- Ni8CuAu3 [P-6m2]: PBEsol reflectivity at 589 nm 65.11 %, refractive index n (λ = 589 nm) 2.275, optical extinction coefficient at a wavelength of 589 nm 3.919, refractive index n (λ = 193 nm) 1.403, optical extinction coefficient at a wavelength of 193 nm 1.663